Relaxed structures from a DFT study of the reaction O-AlMeCl* + H2O2 → O-AlCl(OMe)* + H2O (oxidant's insertion; following O-H* + AlMe2Cl → O-AlMeCl* + CH4; the grafted Al is bonded to one O and one OH of the surface) on α-cristobalite SiO2(101) with 4.9 single silanols per nm²

They can include metastable forms, forms that only their symmetry keeps from distorting, and reference structures, such as a clean host or a free molecule. Many lattices were held, and may come from another functional. Learned potentials proposed many of the starting structures, and made any amorphous part.

A slab (1 Al, 1 C, 1 Cl, 20 H, 66 O and 32 Si atoms), relaxed in r2SCAN+rVV10 with the first 40 atoms held:
121
Lattice="12.8567 0 0 -2.0524 12.6918 0 0 0 25" pbc="T T F"
H 7.08 2.814 6
H 3.353 5.987 6
H -0.375 9.16 6
H 8.755 12.333 6
H 1.73 0.184 6.474
H 10.859 3.357 6.474
H 7.132 6.53 6.474
H 3.405 9.703 6.474
O 5.86 1.102 7.332
O 2.133 4.275 7.332
O 11.262 7.448 7.332
O 7.535 10.621 7.332
Si 6.589 2.542 7.355
Si 2.862 5.715 7.355
Si -0.866 8.888 7.355
Si 8.264 12.061 7.355
Si 2.254 0.295 7.843
O 9.267 0.518 7.774
Si 11.383 3.467 7.843
O 5.539 3.691 7.774
Si 7.656 6.64 7.843
O 1.812 6.864 7.774
Si 3.929 9.813 7.843
O 10.941 10.037 7.774
O 0 2.816 7.898
O 9.129 5.989 7.898
O 5.402 9.162 7.898
O 1.675 12.335 7.898
Si 5.232 0.017 8.345
O 2.383 1.84 8.29
Si 1.505 3.19 8.345
O 11.512 5.013 8.29
Si 10.634 6.363 8.345
O 7.785 8.186 8.29
Si 6.907 9.536 8.345
O 4.058 11.358 8.29
O 7.806 2.577 8.414
O 4.078 5.75 8.414
O 0.351 8.923 8.414
O 9.481 12.096 8.414
Si 9.101 1.717 8.856
O 10.407 2.669 8.868
Si 5.381 4.896 8.855
O 6.683 5.851 8.863
Si 1.651 8.066 8.853
O 2.956 9.02 8.865
Si 10.782 11.237 8.851
O -0.776 12.196 8.866
O 5.226 0.665 9.825
O 1.514 3.81 9.832
O 10.649 7 9.828
O 6.978 10.195 9.809
O 10.603 10.639 10.344
O 8.865 1.139 10.351
O 5.204 4.359 10.367
O 1.456 7.498 10.352
O 5.494 8.501 11.154
Si 6.28 9.913 11.222
O 1.682 11.734 11.246
Si 4.535 0.448 11.267
O 0.018 2.207 11.298
Si 0.848 3.599 11.286
O 9.25 5.313 11.272
Si 10.002 6.75 11.282
O 5.227 11.106 11.516
O 3.578 1.685 11.636
O -0.142 4.841 11.59
O 8.97 7.952 11.62
Si 9.37 1.31 11.883
Si 5.677 4.574 11.904
Si 1.936 7.736 11.881
Si 11.074 10.869 11.876
O 10.839 0.689 12.062
O 3.417 7.131 12.112
O 7.145 3.96 12.15
O 2.065 9.304 12.237
O -0.319 10.266 12.169
O -1.688 12.437 12.241
O 9.471 2.864 12.3
O 5.798 6.142 12.304
Si 4.96 7.515 12.335
O 5.737 0.418 12.369
Si 12.369 1.115 12.391
O 2.01 3.631 12.405
Si 8.701 4.282 12.409
O 11.165 6.809 12.404
O 7.407 9.945 12.38
Si 1.228 10.683 12.411
Si 4.988 12.226 12.644
Si 8.737 9.091 12.749
O 8.33 0.473 12.835
Si 3.346 2.806 12.801
O 4.617 3.811 12.844
Si -0.366 5.946 12.755
O 0.901 6.951 12.844
O 10 10.105 12.833
O 5.182 8.332 13.745
O 1.568 11.352 13.831
O 12.549 1.721 13.875
O 8.944 4.954 13.87
H 4.904 10.391 14.003
O 4.557 11.31 14.003
O 3.044 2.15 14.235
H 9.846 4.897 14.217
O -0.716 5.223 14.169
H 6.042 8.197 14.171
O 8.377 8.416 14.184
H 0.319 1.223 14.447
H -0.225 4.431 14.416
H 8.824 7.6 14.43
H 0.102 12.396 14.63
H 10.835 11.38 14.712
H 3.751 1.747 14.769
Al 2.878 11.319 14.998
O -0.677 12.655 15.163
O -1.307 11.363 15.368
H 2.948 8.82 15.517
Cl 5.12 0.557 15.918
C 3.013 9.744 16.102
H 3.943 9.703 16.679
H 2.19 9.723 16.824

A slab (1 Al, 1 C, 1 Cl, 20 H, 66 O and 32 Si atoms), relaxed in r2SCAN+rVV10 with the first 40 atoms held:
121
Lattice="12.8567 0 0 -2.0524 12.6918 0 0 0 25" pbc="T T F"
H 7.08 2.814 6
H 3.353 5.987 6
H -0.375 9.16 6
H 8.755 12.333 6
H 1.73 0.184 6.474
H 10.859 3.357 6.474
H 7.132 6.53 6.474
H 3.405 9.703 6.474
O 5.86 1.102 7.332
O 2.133 4.275 7.332
O 11.262 7.448 7.332
O 7.535 10.621 7.332
Si 6.589 2.542 7.355
Si 2.862 5.715 7.355
Si -0.866 8.888 7.355
Si 8.264 12.061 7.355
Si 2.254 0.295 7.843
O 9.267 0.518 7.774
Si 11.383 3.467 7.843
O 5.539 3.691 7.774
Si 7.656 6.64 7.843
O 1.812 6.864 7.774
Si 3.929 9.813 7.843
O 10.941 10.037 7.774
O 0 2.816 7.898
O 9.129 5.989 7.898
O 5.402 9.162 7.898
O 1.675 12.335 7.898
Si 5.232 0.017 8.345
O 2.383 1.84 8.29
Si 1.505 3.19 8.345
O 11.512 5.013 8.29
Si 10.634 6.363 8.345
O 7.785 8.186 8.29
Si 6.907 9.536 8.345
O 4.058 11.358 8.29
O 7.806 2.577 8.414
O 4.078 5.75 8.414
O 0.351 8.923 8.414
O 9.481 12.096 8.414
Si 9.104 1.717 8.859
O 10.407 2.673 8.867
Si 5.379 4.895 8.853
O 6.682 5.849 8.865
Si 1.651 8.065 8.85
O 2.954 9.021 8.866
Si 10.783 11.237 8.856
O -0.776 12.199 8.864
O 5.218 0.676 9.818
O 1.511 3.835 9.822
O 10.649 7.002 9.825
O 6.945 10.191 9.816
O 1.452 7.467 10.337
O 8.909 1.146 10.364
O 5.189 4.344 10.362
O 10.62 10.657 10.357
O 0.019 2.193 11.238
O 9.191 5.343 11.25
O 5.452 8.529 11.19
Si 6.251 9.937 11.24
O 1.683 11.743 11.248
Si 4.529 0.458 11.261
Si 0.814 3.608 11.253
Si 9.967 6.768 11.263
O 5.22 11.144 11.55
O 3.549 1.691 11.613
O -0.195 4.829 11.571
O 8.946 7.979 11.58
Si 9.362 1.35 11.91
Si 5.646 4.574 11.9
Si 1.916 7.717 11.869
Si 11.073 10.881 11.901
O 3.391 7.111 12.129
O 10.836 0.758 12.179
O 7.11 3.957 12.168
O 2.043 9.287 12.191
O -0.317 10.295 12.215
O 9.455 2.914 12.294
O 5.774 6.142 12.279
O -1.696 12.457 12.253
O 5.728 0.471 12.357
Si 12.387 1.144 12.384
O 1.959 3.634 12.393
Si 8.662 4.317 12.399
O 11.122 6.809 12.396
Si 4.932 7.514 12.352
O 7.392 9.96 12.386
Si 1.248 10.681 12.414
Si -0.409 5.942 12.734
Si 8.723 9.099 12.735
Si 4.966 12.268 12.678
O 8.309 0.528 12.845
Si 3.304 2.815 12.763
O 4.573 3.815 12.841
O 0.864 6.938 12.823
O 9.991 10.1 12.824
O -0.214 1.824 13.845
O 5.156 8.275 13.784
O 1.641 11.308 13.825
O 8.908 5.013 13.851
H 0.708 1.846 14.142
O -0.758 5.213 14.148
O 8.373 8.374 14.149
H 4.886 10.518 14.124
O 4.536 11.425 14.056
O 2.949 2.146 14.198
H 9.815 4.964 14.189
H 6.039 8.182 14.173
H -0.339 4.366 14.337
H 8.752 7.503 14.315
H 3.688 1.777 14.72
Al 2.752 11.447 15.167
H 0.301 12.182 15.593
H 3.344 9.028 15.746
Cl 5.298 0.838 15.76
O 0.923 11.711 16.172
C 3.353 9.981 16.289
H 4.375 10.124 16.657
H 2.712 9.852 17.166
H 3.698 0.373 17.264
O 0.883 12.464 17.407

A slab (1 Al, 1 C, 1 Cl, 20 H, 66 O and 32 Si atoms), relaxed in r2SCAN+rVV10 with the first 40 atoms held:
121
Lattice="12.8567 0 0 -2.0524 12.6918 0 0 0 25" pbc="T T F"
H 7.08 2.814 6
H 3.353 5.987 6
H -0.375 9.16 6
H 8.755 12.333 6
H 1.73 0.184 6.474
H 10.859 3.357 6.474
H 7.132 6.53 6.474
H 3.405 9.703 6.474
O 5.86 1.102 7.332
O 2.133 4.275 7.332
O 11.262 7.448 7.332
O 7.535 10.621 7.332
Si 6.589 2.542 7.355
Si 2.862 5.715 7.355
Si -0.866 8.888 7.355
Si 8.264 12.061 7.355
Si 2.254 0.294 7.843
O 9.266 0.518 7.774
Si 11.383 3.467 7.843
O 5.539 3.691 7.774
Si 7.656 6.64 7.843
O 1.812 6.864 7.774
Si 3.929 9.813 7.843
O 10.942 10.037 7.774
O 0 2.816 7.898
O 9.129 5.989 7.898
O 5.402 9.162 7.898
O 1.675 12.335 7.898
Si 5.232 0.017 8.345
O 2.383 1.84 8.29
Si 1.505 3.19 8.345
O 11.512 5.013 8.29
Si 10.634 6.363 8.345
O 7.785 8.186 8.29
Si 6.907 9.536 8.345
O 4.058 11.358 8.29
O 7.806 2.577 8.414
O 4.078 5.75 8.414
O 0.351 8.923 8.414
O 9.48 12.096 8.414
Si 1.642 8.061 8.847
Si 9.107 1.721 8.856
O 10.409 2.675 8.867
Si 5.377 4.894 8.859
O 6.682 5.849 8.865
O 2.954 9.012 8.868
Si 10.787 11.238 8.855
O -0.776 12.202 8.864
O 5.227 0.672 9.822
O 1.521 3.858 9.807
O 10.674 7.011 9.818
O 6.93 10.139 9.849
O 1.362 7.454 10.311
O 8.93 1.164 10.37
O 5.196 4.338 10.367
O 10.647 10.655 10.357
O 0.078 2.183 11.218
Si 0.847 3.61 11.243
O 9.201 5.345 11.211
Si 9.998 6.756 11.25
O 1.752 11.687 11.247
Si 4.554 0.425 11.268
O 5.47 8.507 11.321
Si 6.28 9.898 11.305
O 3.552 1.63 11.646
O -0.194 4.799 11.577
O 8.98 7.97 11.574
O 5.29 11.137 11.636
Si 1.905 7.65 11.821
Si 9.42 1.386 11.902
Si 5.653 4.548 11.911
O 3.365 6.974 11.919
Si -1.722 10.889 11.89
O 10.887 0.783 12.167
O 7.135 3.951 12.154
O 2.076 9.212 12.167
O -0.265 10.285 12.205
O -1.644 12.461 12.239
O 9.504 2.948 12.298
O 5.757 6.106 12.325
O 5.761 0.45 12.36
Si 12.447 1.15 12.377
O 2.014 3.658 12.353
Si 8.679 4.334 12.376
O 11.136 6.783 12.396
Si 4.838 7.439 12.382
O 7.442 9.906 12.443
Si 1.312 10.621 12.409
Si -0.399 5.91 12.741
Si 8.813 9.09 12.724
Si 5.034 12.315 12.701
Si 3.31 2.783 12.772
O 4.614 3.738 12.849
O 0.878 6.895 12.825
O 10.047 10.117 12.816
O 8.37 0.579 12.854
O -0.151 1.834 13.831
O 8.926 5.076 13.813
O 4.703 8.077 13.849
O 1.741 11.226 13.819
H 0.771 1.818 14.143
O 2.862 2.158 14.192
H 9.832 5.006 14.156
O -0.764 5.182 14.152
H 8.767 7.361 14.162
O 8.646 8.324 14.172
O 4.659 11.6 14.168
H -0.349 4.331 14.339
H 5.416 8.412 14.421
H 3.49 1.647 14.74
H 5.404 11.145 14.662
Al 2.955 11.382 15.04
H 7.427 8.816 15.162
O 6.684 10.539 15.462
O 6.575 9.098 15.601
H 3.287 8.967 15.81
Cl 4.857 0.638 15.982
C 3.218 9.941 16.303
H 6.709 10.808 16.393
H 4.115 10.058 16.923
H 2.372 9.897 16.998

A slab (1 Al, 1 C, 1 Cl, 18 H, 65 O and 32 Si atoms), relaxed in r2SCAN+rVV10 with the first 40 atoms held:
118
Lattice="12.8567 0 0 -2.0524 12.6918 0 0 0 25" pbc="T T F"
H 7.08 2.814 6
H 3.353 5.987 6
H -0.375 9.16 6
H 8.755 12.333 6
H 1.73 0.184 6.474
H 10.859 3.357 6.474
H 7.132 6.53 6.474
H 3.405 9.703 6.474
O 5.86 1.102 7.332
O 2.133 4.275 7.332
O 11.262 7.448 7.332
O 7.535 10.621 7.332
Si 6.589 2.542 7.355
Si 2.862 5.715 7.355
Si -0.866 8.888 7.355
Si 8.264 12.061 7.355
Si 2.254 0.295 7.843
O 9.267 0.518 7.774
Si 11.383 3.467 7.843
O 5.539 3.691 7.774
Si 7.656 6.64 7.843
O 1.812 6.864 7.774
Si 3.929 9.813 7.843
O 10.941 10.037 7.774
O 0 2.816 7.898
O 9.129 5.989 7.898
O 5.402 9.162 7.898
O 1.675 12.335 7.898
Si 5.232 0.017 8.345
O 2.383 1.84 8.29
Si 1.505 3.19 8.345
O 11.512 5.013 8.29
Si 10.634 6.363 8.345
O 7.785 8.186 8.29
Si 6.907 9.536 8.345
O 4.058 11.358 8.29
O 7.806 2.577 8.414
O 4.078 5.75 8.414
O 0.351 8.923 8.414
O 9.481 12.096 8.414
Si 9.107 1.721 8.85
Si 1.647 8.061 8.847
O 10.409 2.675 8.867
Si 5.377 4.893 8.856
O 6.681 5.847 8.865
O 2.952 9.018 8.868
Si 10.784 11.238 8.853
O -0.774 12.199 8.863
O 5.243 0.679 9.82
O 1.54 3.841 9.818
O 10.631 7.008 9.826
O 6.934 10.149 9.838
O 1.418 7.443 10.319
O 8.928 1.137 10.351
O 5.178 4.329 10.357
O 10.622 10.66 10.351
O 0.075 2.185 11.219
O 1.749 11.682 11.193
Si 4.552 0.418 11.252
Si 0.864 3.599 11.258
O 9.197 5.368 11.282
Si 9.984 6.785 11.287
O 5.477 8.494 11.29
Si 6.289 9.886 11.289
O 3.553 1.613 11.649
O -0.154 4.806 11.586
O 8.98 8 11.642
O 5.266 11.117 11.602
Si 1.932 7.653 11.838
Si 9.438 1.375 11.872
Si 5.667 4.528 11.891
Si -1.739 10.889 11.88
O 3.395 7.007 12.033
O 10.897 0.753 12.134
O 7.135 3.892 12.096
O -0.277 10.261 12.142
O 9.525 2.934 12.245
O 2.092 9.225 12.162
O -1.614 12.463 12.225
O 5.787 6.085 12.302
Si 1.286 10.617 12.345
O 5.749 0.428 12.365
Si 12.45 1.136 12.364
O 2.017 3.61 12.391
Si 8.667 4.302 12.389
O 11.167 6.796 12.389
Si 4.909 7.44 12.404
O 7.433 9.945 12.427
Si 5.05 12.315 12.639
Si -0.383 5.918 12.747
O 8.378 0.57 12.824
Si 3.335 2.761 12.785
O 4.626 3.731 12.842
O 0.895 6.912 12.835
Si 8.797 9.131 12.799
O 10.044 10.154 12.833
O -0.18 1.817 13.826
O 1.69 11.25 13.756
O 8.805 4.923 13.878
O 5.103 8.071 13.872
O 4.681 11.589 14.128
H 0.719 1.76 14.185
O 2.956 2.115 14.223
H 9.696 5.097 14.21
O -0.717 5.19 14.161
H -0.381 4.296 14.298
O 8.684 8.499 14.28
H 7.978 7.866 14.443
H 4.433 8.62 14.352
H 5.349 10.983 14.487
H 3.564 1.548 14.717
Al 2.976 11.19 14.884
O 3.482 9.608 15.357
H 1.81 8.387 15.618
C 2.723 8.691 16.143
Cl 4.75 0.032 16.316
H 3.33 7.801 16.33
H 2.45 9.133 17.106

A slab (1 Al, 1 C, 1 Cl, 18 H, 65 O and 32 Si atoms), relaxed in r2SCAN+rVV10 with the first 40 atoms held:
118
Lattice="12.8567 0 0 -2.0524 12.6918 0 0 0 25" pbc="T T F"
H 7.08 2.814 6
H 3.353 5.987 6
H -0.375 9.16 6
H 8.755 12.333 6
H 1.73 0.184 6.474
H 10.859 3.357 6.474
H 7.132 6.53 6.474
H 3.405 9.703 6.474
O 5.86 1.102 7.332
O 2.133 4.275 7.332
O 11.262 7.448 7.332
O 7.535 10.621 7.332
Si 6.589 2.542 7.355
Si 2.862 5.715 7.355
Si -0.866 8.888 7.355
Si 8.264 12.061 7.355
Si 2.254 0.295 7.843
O 9.267 0.518 7.774
Si 11.383 3.467 7.843
O 5.539 3.691 7.774
Si 7.656 6.64 7.843
O 1.812 6.864 7.774
Si 3.929 9.813 7.843
O 10.941 10.037 7.774
O 0 2.816 7.898
O 9.129 5.989 7.898
O 5.402 9.162 7.898
O 1.675 12.335 7.898
Si 5.232 0.017 8.345
O 2.383 1.84 8.29
Si 1.505 3.19 8.345
O 11.512 5.013 8.29
Si 10.634 6.363 8.345
O 7.785 8.186 8.29
Si 6.907 9.536 8.345
O 4.058 11.358 8.29
O 7.806 2.577 8.414
O 4.078 5.75 8.414
O 0.351 8.923 8.414
O 9.481 12.096 8.414
Si 1.646 8.062 8.847
Si 9.107 1.721 8.85
O 10.409 2.675 8.867
Si 5.377 4.894 8.857
O 6.682 5.847 8.865
O 2.952 9.018 8.868
Si 10.784 11.238 8.852
O -0.774 12.198 8.863
O 5.243 0.677 9.822
O 1.539 3.838 9.82
O 10.632 7.007 9.826
O 6.942 10.149 9.838
O 1.413 7.444 10.318
O 10.619 10.659 10.35
O 8.926 1.14 10.353
O 5.178 4.338 10.361
O 0.071 2.182 11.219
O 1.743 11.68 11.189
Si 4.552 0.413 11.253
Si 0.863 3.595 11.258
O 9.203 5.358 11.278
Si 9.985 6.778 11.286
O 5.482 8.483 11.275
Si 6.293 9.878 11.284
O -0.154 4.802 11.59
O 8.977 7.99 11.642
O 5.266 11.106 11.594
O 3.557 1.61 11.653
Si 1.928 7.654 11.836
Si 9.431 1.369 11.876
Si 5.662 4.535 11.898
Si -1.745 10.887 11.879
O 3.392 7.008 12.028
O 10.893 0.751 12.138
O 7.132 3.902 12.105
O -0.282 10.258 12.14
O 2.088 9.225 12.163
O -1.619 12.46 12.227
O 9.514 2.927 12.26
O 5.778 6.09 12.319
Si 1.28 10.618 12.343
O 5.748 0.413 12.368
Si 12.446 1.134 12.365
O 2.015 3.604 12.393
Si 8.666 4.303 12.392
O 11.167 6.793 12.388
Si 4.903 7.448 12.4
O 7.43 9.933 12.429
Si 5.047 12.297 12.639
Si -0.383 5.916 12.748
O 8.373 0.556 12.823
Si 3.335 2.757 12.787
O 4.623 3.731 12.844
O 0.894 6.911 12.835
Si 8.797 9.121 12.8
O 10.039 10.15 12.83
O -0.181 1.816 13.826
O 1.682 11.255 13.753
O 8.813 4.937 13.875
O 5.085 8.116 13.854
O 4.678 11.548 14.118
H 0.719 1.757 14.183
O 2.956 2.113 14.225
H 9.708 5.096 14.205
O -0.716 5.191 14.164
H -0.384 4.295 14.297
O 8.696 8.487 14.28
H 8.04 7.8 14.433
H 4.39 8.612 14.356
H 5.323 10.896 14.438
H 3.562 1.541 14.716
Al 2.968 11.183 14.881
O 3.443 9.595 15.368
H 1.805 8.323 15.593
C 2.66 8.705 16.163
Cl 4.76 0.039 16.301
H 3.283 7.86 16.466
H 2.29 9.204 17.064

A slab (1 Al, 1 C, 1 Cl, 18 H, 65 O and 32 Si atoms), relaxed in r2SCAN+rVV10 with the first 40 atoms held:
118
Lattice="12.8567 0 0 -2.0524 12.6918 0 0 0 25" pbc="T T F"
H 7.08 2.814 6
H 3.353 5.987 6
H -0.375 9.16 6
H 8.755 12.333 6
H 1.73 0.184 6.474
H 10.859 3.357 6.474
H 7.132 6.53 6.474
H 3.405 9.703 6.474
O 5.86 1.102 7.332
O 2.133 4.275 7.332
O 11.262 7.448 7.332
O 7.535 10.621 7.332
Si 6.589 2.542 7.355
Si 2.862 5.715 7.355
Si -0.866 8.888 7.355
Si 8.264 12.061 7.355
Si 2.254 0.295 7.843
O 9.267 0.518 7.774
Si 11.383 3.467 7.843
O 5.539 3.691 7.774
Si 7.656 6.64 7.843
O 1.812 6.864 7.774
Si 3.929 9.813 7.843
O 10.941 10.037 7.774
O 0 2.816 7.898
O 9.129 5.989 7.898
O 5.402 9.162 7.898
O 1.675 12.335 7.898
Si 5.232 0.017 8.345
O 2.383 1.84 8.29
Si 1.505 3.19 8.345
O 11.512 5.013 8.29
Si 10.634 6.363 8.345
O 7.785 8.186 8.29
Si 6.907 9.536 8.345
O 4.058 11.358 8.29
O 7.806 2.577 8.414
O 4.078 5.75 8.414
O 0.351 8.923 8.414
O 9.481 12.096 8.414
Si 9.106 1.719 8.856
O 10.408 2.674 8.867
Si 5.378 4.894 8.856
O 6.682 5.848 8.865
Si 1.65 8.063 8.852
O 2.953 9.021 8.865
Si 10.782 11.237 8.856
O -0.775 12.196 8.864
O 5.221 0.667 9.826
O 1.513 3.84 9.817
O 10.649 7.004 9.824
O 6.95 10.189 9.816
O 1.458 7.464 10.338
O 8.912 1.149 10.363
O 5.188 4.344 10.364
O 10.601 10.657 10.354
O 0.04 2.19 11.238
O 9.19 5.342 11.242
O 5.452 8.516 11.18
Si 6.255 9.92 11.236
O 1.668 11.736 11.24
Si 4.52 0.447 11.263
Si 0.825 3.61 11.253
Si 9.969 6.766 11.262
O 5.221 11.13 11.545
O 3.556 1.682 11.632
O -0.195 4.824 11.569
O 8.944 7.975 11.583
Si 9.379 1.36 11.903
Si 5.644 4.568 11.905
Si 1.914 7.715 11.873
Si 11.057 10.878 11.898
O 3.391 7.117 12.143
O 10.849 0.768 12.174
O 7.112 3.956 12.166
O 2.034 9.288 12.191
O -0.336 10.271 12.187
O -1.694 12.45 12.249
O 9.458 2.92 12.297
O 5.77 6.136 12.288
O 5.718 0.437 12.372
Si 12.405 1.145 12.387
O 1.981 3.656 12.377
Si 8.662 4.322 12.396
O 11.122 6.801 12.397
Si 4.934 7.512 12.355
O 7.386 9.952 12.389
Si 1.218 10.673 12.401
Si -0.409 5.933 12.735
Si 8.719 9.091 12.74
Si 4.987 12.27 12.651
O 8.32 0.53 12.833
Si 3.302 2.812 12.779
O 0.861 6.933 12.824
O 9.978 10.099 12.826
O 4.583 3.8 12.851
O -0.197 1.83 13.841
O 8.908 5.024 13.845
O 5.175 8.289 13.775
O 1.593 11.306 13.815
O -0.754 5.2 14.147
O 4.575 11.426 14.056
H 0.713 1.786 14.177
O 2.899 2.162 14.201
H 9.814 4.976 14.185
H 6.054 8.184 14.17
O 8.363 8.364 14.151
H 4.941 10.523 14.159
H -0.35 4.341 14.321
H 8.73 7.486 14.311
H 3.539 1.648 14.728
Al 2.877 11.372 14.963
H 1.515 8.793 15.335
H 3.065 7.933 15.442
O 3.183 9.954 15.829
C 2.468 8.74 15.881
Cl 4.944 0.55 15.983
H 2.247 8.479 16.922

A slab (1 Al, 1 C, 1 Cl, 18 H, 65 O and 32 Si atoms), relaxed in r2SCAN+rVV10 with the first 40 atoms held:
118
Lattice="12.8567 0 0 -2.0524 12.6918 0 0 0 25" pbc="T T F"
H 7.08 2.814 6
H 3.353 5.987 6
H -0.375 9.16 6
H 8.755 12.333 6
H 1.73 0.184 6.474
H 10.859 3.357 6.474
H 7.132 6.53 6.474
H 3.405 9.703 6.474
O 5.86 1.102 7.332
O 2.133 4.275 7.332
O 11.262 7.448 7.332
O 7.535 10.621 7.332
Si 6.589 2.542 7.355
Si 2.862 5.715 7.355
Si -0.866 8.888 7.355
Si 8.264 12.061 7.355
Si 2.254 0.294 7.843
O 9.266 0.518 7.774
Si 11.383 3.467 7.843
O 5.539 3.691 7.774
Si 7.656 6.64 7.843
O 1.812 6.864 7.774
Si 3.929 9.813 7.843
O 10.942 10.037 7.774
O 0 2.816 7.898
O 9.129 5.989 7.898
O 5.402 9.162 7.898
O 1.675 12.335 7.898
Si 5.232 0.017 8.345
O 2.383 1.84 8.29
Si 1.505 3.19 8.345
O 11.512 5.013 8.29
Si 10.634 6.363 8.345
O 7.785 8.186 8.29
Si 6.907 9.536 8.345
O 4.058 11.358 8.29
O 7.806 2.577 8.414
O 4.078 5.75 8.414
O 0.351 8.923 8.414
O 9.48 12.096 8.414
Si 9.107 1.719 8.856
O 10.408 2.675 8.868
Si 5.379 4.894 8.855
O 6.681 5.849 8.865
Si 1.651 8.064 8.851
O 2.954 9.022 8.866
Si 10.782 11.237 8.855
O -0.776 12.197 8.865
O 5.223 0.672 9.824
O 1.511 3.845 9.816
O 10.645 7.005 9.825
O 6.945 10.192 9.816
O 1.463 7.467 10.34
O 8.92 1.143 10.36
O 5.192 4.335 10.361
O 10.606 10.651 10.351
O 5.449 8.532 11.194
Si 6.252 9.934 11.239
O 1.668 11.751 11.243
Si 4.521 0.462 11.261
O 0.032 2.217 11.252
Si 0.824 3.632 11.255
O 9.179 5.366 11.26
Si 9.966 6.784 11.267
O 5.222 11.149 11.548
O 3.556 1.698 11.625
O -0.185 4.855 11.569
O 8.953 8.003 11.587
Si 9.39 1.367 11.897
Si 5.651 4.567 11.901
Si 1.924 7.729 11.872
Si 11.067 10.889 11.89
O 3.395 7.123 12.15
O 10.856 0.771 12.181
O 7.116 3.953 12.171
O 2.047 9.303 12.179
O -0.33 10.278 12.187
O -1.678 12.466 12.216
O 9.473 2.931 12.27
O 5.777 6.137 12.265
O 5.719 0.456 12.37
Si 12.413 1.152 12.389
O 1.985 3.677 12.375
Si 8.665 4.324 12.401
O 11.122 6.821 12.4
Si 4.941 7.513 12.36
O 7.386 9.973 12.39
Si 1.224 10.682 12.4
Si 4.991 12.294 12.65
Si -0.404 5.963 12.736
Si 8.724 9.122 12.741
O 8.325 0.552 12.832
Si 3.302 2.826 12.774
O 0.864 6.964 12.829
O 9.984 10.128 12.828
O 4.586 3.809 12.851
O 5.189 8.258 13.792
O 1.599 11.307 13.818
O -0.183 1.804 13.855
O 8.913 4.992 13.864
O 4.581 11.471 14.066
H 0.733 1.777 14.175
O 2.893 2.173 14.194
H 9.821 4.948 14.195
O -0.751 5.237 14.152
H 6.078 8.168 14.166
O 8.361 8.408 14.157
H 4.969 10.585 14.211
H -0.28 4.428 14.38
H 8.804 7.583 14.383
H 3.531 1.662 14.725
Al 2.883 11.399 14.961
H 1.643 8.732 15.365
H 3.198 7.944 15.698
O 3.241 9.995 15.831
Cl 4.913 0.574 15.989
C 2.55 8.779 15.985
H 2.253 8.642 17.031

A slab (1 Al, 1 C, 1 Cl, 18 H, 65 O and 32 Si atoms), relaxed in r2SCAN+rVV10 with the first 40 atoms held:
118
Lattice="12.8567 0 0 -2.0524 12.6918 0 0 0 25" pbc="T T F"
H 7.08 2.814 6
H 3.353 5.987 6
H -0.375 9.16 6
H 8.755 12.333 6
H 1.73 0.184 6.474
H 10.859 3.357 6.474
H 7.132 6.53 6.474
H 3.405 9.703 6.474
O 5.86 1.102 7.332
O 2.133 4.275 7.332
O 11.262 7.448 7.332
O 7.535 10.621 7.332
Si 6.589 2.542 7.355
Si 2.862 5.715 7.355
Si -0.866 8.888 7.355
Si 8.264 12.061 7.355
Si 2.254 0.295 7.843
O 9.267 0.518 7.774
Si 11.383 3.467 7.843
O 5.539 3.691 7.774
Si 7.656 6.64 7.843
O 1.812 6.864 7.774
Si 3.929 9.813 7.843
O 10.941 10.037 7.774
O 0 2.816 7.898
O 9.129 5.989 7.898
O 5.402 9.162 7.898
O 1.675 12.335 7.898
Si 5.232 0.017 8.345
O 2.383 1.84 8.29
Si 1.505 3.19 8.345
O 11.512 5.013 8.29
Si 10.634 6.363 8.345
O 7.785 8.186 8.29
Si 6.907 9.536 8.345
O 4.058 11.358 8.29
O 7.806 2.577 8.414
O 4.078 5.75 8.414
O 0.351 8.923 8.414
O 9.481 12.096 8.414
Si 9.107 1.72 8.855
O 10.408 2.675 8.868
Si 5.378 4.894 8.855
O 6.682 5.848 8.865
Si 1.65 8.064 8.851
O 2.953 9.021 8.865
Si 10.782 11.237 8.856
O -0.775 12.197 8.864
O 5.219 0.667 9.826
O 1.511 3.843 9.816
O 10.649 7.005 9.824
O 6.946 10.187 9.818
O 1.458 7.465 10.338
O 8.918 1.149 10.362
O 5.188 4.338 10.361
O 10.606 10.654 10.353
O 0.043 2.198 11.245
O 9.187 5.35 11.245
O 5.449 8.522 11.193
Si 6.254 9.924 11.241
O 1.672 11.738 11.248
Si 4.521 0.451 11.265
Si 0.826 3.619 11.254
Si 9.968 6.772 11.263
O 3.554 1.685 11.632
O -0.193 4.832 11.572
O 8.947 7.983 11.583
O 5.225 11.139 11.552
Si 9.388 1.365 11.9
Si 5.648 4.563 11.901
Si 1.919 7.715 11.872
Si 11.064 10.879 11.895
O 3.392 7.11 12.142
O 10.856 0.77 12.175
O 7.116 3.949 12.161
O 2.042 9.287 12.19
O -0.331 10.271 12.189
O -1.685 12.453 12.238
O 9.471 2.926 12.289
O 5.775 6.132 12.274
O 5.722 0.449 12.37
Si 12.413 1.145 12.389
O 1.987 3.668 12.374
Si 8.664 4.321 12.394
O 11.121 6.808 12.398
Si 4.935 7.505 12.359
O 7.387 9.956 12.393
Si 1.224 10.671 12.406
Si -0.409 5.943 12.736
Si 8.723 9.099 12.74
Si 4.992 12.285 12.652
O 8.327 0.542 12.832
Si 3.303 2.817 12.776
O 0.862 6.941 12.825
O 9.983 10.107 12.826
O 4.588 3.799 12.85
O -0.186 1.816 13.848
O 8.907 5.016 13.848
O 5.176 8.258 13.789
O 1.599 11.297 13.824
O 4.582 11.459 14.066
H 0.729 1.782 14.173
O 2.892 2.17 14.198
H 9.813 4.963 14.187
O -0.756 5.216 14.151
H 6.06 8.163 14.172
O 8.373 8.373 14.154
H 4.964 10.569 14.203
H 8.751 7.5 14.318
H -0.317 4.382 14.352
H 3.529 1.655 14.727
Al 2.883 11.391 14.968
H 1.701 8.671 15.354
H 3.254 7.941 15.809
O 3.245 9.993 15.842
Cl 4.921 0.572 15.982
C 2.571 8.77 16.02
H 2.219 8.675 17.053
